Calculated properties

| Compound | System | Functional | Total spin magnetic moment of the cell [μB] | Maximum atom-resolved spin moment [μB] |
|---|---|---|---|---|
| rutile HfO2 | O-site C, 1-in-16 replacement | WC | 2 | 1.418 |